Calculated properties

GGA-PBEsol run on trigonal silver fulminate (AgNCO), As_C, substituted fraction x = 1/6 finished: c lattice constant = 5.643 Å, mean dopant–nearest-neighbour distance = 1.797 Å, relative change in volume per atom = 9.007 %